Computed values

r2SCAN predicts that PtMn$_{3}$C [P-4m2, tetragonal] has a calculated energy band gap of 0.00 eV.
WC gives NaIrS2 [R-3m] a cell volume per atom of 17.6 A^3/atom.
PBEsol predicts that Sr2Ca2SbBiO [I4mm] (+2% uniaxial strain along [001], other dimensions held) has a lowest optical phonon frequency at Γ (imaginary shown as negative) of 61.83 cm-1.
HSE06 predicts that ZnCdMgS$_{3}$ [P1, triclinic] has a calculated energy band gap of 3.29 eV.
SevenNet-l3i5 (machine-learned potential) predicts that Y6C3Se2S [C2/m] has a transverse elastic wave velocity in the polycrystal of 3.382 km s⁻¹ and a Debye temperature (elastic) of 412.6 K.
MS1 predicts that ThHfSi$_{2}$O$_{8}$ [I-4m2, tetragonal] has a CBM effective mass of 1.90 m_0.
LDA+SOC predicts that Cd3ZnSe4 [P-4m2] has a calculated lowest direct band-gap energy E$_{dir}$ of 0.253 eV.
rVV10 predicts that SnNbS$_{2}$Se$_{2}$ [P-6m2, hexagonal] (remark: doubtful: the cell is unstable against strain in DFT) has a c$_{11}$ of 122.7 GPa, a c$_{12}$ of 43.06 GPa, a c$_{13}$ of 19.06 GPa, a c$_{33}$ of 54.46 GPa and a c$_{44}$ of -103.7 GPa.
MACE-MPA-0 (machine-learned potential) predicts that Ag2BiGaS4 [I-4] (remark: doubtful: the cell is unstable against strain in DFT) has a c$_{11}$ of 52.00 GPa, a c$_{12}$ of 40.47 GPa, a c$_{13}$ of 40.62 GPa, a c$_{33}$ of 51.48 GPa and a c$_{44}$ of -5.69 GPa.
PET-OMat-S (machine-learned potential) predicts that R-niobium(V) oxide (under uniaxial strain of -1% in the [001] direction) has a strain energy of 0.893 meV atom⁻¹ and a uniaxial stress (+ tensile, − compressive) of -1.969 GPa.
LDA gives AuPd$_{2}$ [Immm, orthorhombic] a density of states within about 0.2 eV of the Fermi energy of 1.504 states/eV per atom and a mean magnitude of the group velocity on the Fermi surface of 2.687 10⁵ m/s.
r2SCAN+D3(BJ)-ATM gives Ag$_{3}$Zr$_{2}$ [I4/mmm, tetragonal] a cell volume per atom of 19.2 A^3/atom.